Calculated properties

transition-state theory on r2SCAN+rVV10 (no better than guessing on published processes) gives the initial uptake of (2,4-dimethylpentadienyl)(ethylcyclopentadienyl)ruthenium after the inhibitor pyridine (100 Pa; a layer with a one-molecule gap in each cell wherever it stays) on clean TiN(100) versus amorphous SiO2 with a surface OH density of 4.1 per nm² (at 10 Pa precursor) (remark: this method missed its lab check on sticking probabilities; first steps on ideal surfaces, not a film's selectivity; one patch of a glass that a learned potential made; the limits are for a further step that takes 1 s or no time; the slab has a lower form; this approach missed its lab check on selectivity; uptake on SiO2 is rough; uptake on TiN(100) may be too low) a lower bound of log10 of the TiN(100)-to-SiO2 uptake-rate ratio at 150 °C of -71.8 and an upper bound on log10(r_TiN(100)/r_SiO2) at 150 °C of -64.1.
transition-state theory on rev-vdW-DF2//r2SCAN+rVV10 predicts that the reaction [C4H9O3P]H* + Mo(NtBu)2(NMe2)2 → [C4H9O3P]Mo(NtBu)2(NMe2)* + HNMe2 (Mo(NtBu)2(NMe2)2 = bis(tert-butylimido)bis(dimethylamido)molybdenum) at a full inhibitor layer of butylphosphonic acid (bound by BuPO3H2 → PC4H10O3* + ½ H2; 5.6 per nm²) on pristine TiN(100) (1.78 nm² supercell, gas pressure 10 Pa) (remark: not checked against measurements; from a constrained structure, not a true saddle; its electronic state is in doubt; with estimated vibrations) has a common logarithm of the forward reaction rate coefficient (per second, from the adsorbed state) at 250 °C of -82.5.
detailed balance with unit sticking on rev-vdW-DF2 gives PhEt adsorbed on Mo(111) (PhEt: ethylbenzene) (remark: this method missed its lab check on binding energies) a log10 of the rate constant for desorption in s⁻¹ at 200 °C of -4.0, a log10 of the rate constant for desorption in s⁻¹ at 300 °C of -0.1 and a log10 of the rate constant for desorption in s⁻¹ at 400 °C of 2.6.
transition-state theory on HSE06-D3(BJ)//r2SCAN+rVV10 predicts that MoCl5 adsorbed on a full inhibitor layer of aniline (bound by aniline + OH* → C6H6N* + H2O; 4.2 per nm²) on amorphous HfO2 with 6.7 OH per nm² (1.19 nm² cell, gas at 10 Pa) (remark: not checked against measurements; one patch of a glass that a learned potential made; the adsorbed precursor is ionized, so this holds only at about one per cell; with estimated vibrations) has a log10 θ_mol,eq (fractional, non-reactive) at 400 °C of -6.1.
DFT-PBEsol predicts that Sr-doped orthorhombic Pbcn HfO2 with 3.12% of cation sites doped and charge-compensating O vacancies on 1.56% of O sites (-1% biaxial strain relative to the polar phase's (001) plane, lowest-energy orientation for this phase, one Hf31SrO63 SQS cell) (remark: not checked against measurements) has a pseudocubic lattice parameter, shortest axis of 4.973 Å, an intermediate-length cell edge in the pseudocubic setting of 5.188 Å and a longest pseudocubic lattice constant of 5.625 Å.
DFT-r2SCAN predicts that an O atom (of a hydroxyl; neighbours In at 2.10 Å (which has 5 O), In at 2.10 Å (6 O); H at 0.990 Å; 0.99 Å from the defect) at interstitial H (charge +1; as a hydroxyl; nearest metals Ga at 2.5 Å, In at 2.7 Å, In at 2.7 Å, In at 2.8 Å and Zn at 3.1 Å) in reduced-density amorphous InGaZnO4 (ρ = 5.53 g cm⁻³) (remark: such values missed their lab check; a learned potential made the glass; the sign means little, as η is near 1) has a nuclear quadrupole coupling constant C_Q of ¹⁷O of 6.15 MHz and an asymmetry parameter η of the electric field gradient tensor of 0.82.
rev-vdW-DF2//r2SCAN+rVV10 gives the reaction C4H7O2* + H* → C3H8 + CO2* at a full inhibitor layer of butanoic acid (bound by nPrCOOH + OH* → C4H7O2* + H2O; 3.4 per nm²) on amorphous SiO2 surface with an OH density of 4.1 nm⁻² (cell footprint 1.45 nm²) (remark: r2SCAN+rVV10 missed its lab check on layers' densities and losses; a higher saddle may lie on the way; one patch of a glass that a learned potential made; the slab has a lower form) an activation energy barrier of 3.42 eV.
r2SCAN+rVV10 gives the reaction O-[C4H12NSi]* + MoO2Cl2 → O-MoOCl2(O[C4H12NSi])* at a full inhibitor layer of bis(dimethylamino)dimethylsilane (bound by SiMe2(NMe2)2 + H* → SiC4H12N* + C2H7N; 1.8 per nm²), less one molecule per cell, on amorphous Al2O3 surface with an OH density of 7.2 nm⁻² (cell footprint 1.11 nm²) (remark: an unconfirmed saddle; one patch of a glass that a learned potential made; other bonds change too; the slab has a lower form) a Bader charge on the reacting Si atom in the transition state of 3.06 e and a Bader charge on the reacting Mo atom in the transition state of 2.61 e.
LAK on r2SCAN geometries predicts that an O atom (bonded to 4 In; 3.34 Å from the defect) at interstitial H (charge -1; as a hydroxyl; nearest metals In at 2.7 Å, In at 2.7 Å, In at 2.9 Å, In at 3.0 Å and Ga at 3.0 Å) in a-In–Ga–Zn–O with cation ratio In:Ga:Zn = 3:1:1 (remark: such values missed their lab check; a learned potential made the glass; metals trap two of the electrons, and in HSE06 such forms are almost never as stable as charge +1) has a nuclear quadrupole coupling constant C_Q of ¹⁷O of -1.64 MHz.
DD-PBE0 on HSE06 geometries predicts that Os_i in silicon (Si) (charge -1, spin 1/2, about D2d symmetry, nucleus: Si with 4 Si at 2.35 to 2.36 Å, 4.48 Å from the atom with the most spin, mean of 4 alike) (remark: the isotropic part lacks core polarization) has a ²⁹Si Fermi contact term of 2.77 MHz and a ²⁹Si anisotropic HFCC A_aniso (A∥ = A_iso + 2A_aniso) of -0.12 MHz.
ωB97M-V with measured sublimation enthalpies gives the reaction RuCp2(g) + 25 O3(g) → Ru(s) + 10 CO2(g) + 25 O2(g) + 5 H2O(g) (remark: this method missed its lab check) a heat of reaction at 298 K (ΔH) of -102.07 eV.
RPBE-D3//r2SCAN+rVV10 gives H2S adsorbed on a freestanding MoS2 monolayer with one S vacancy per 16 top-layer S sites (intact molecule, surface coverage 0.72 nm^-2) (remark: not checked against measurements) a binding energy to the surface (negative if bound) of -0.02 eV.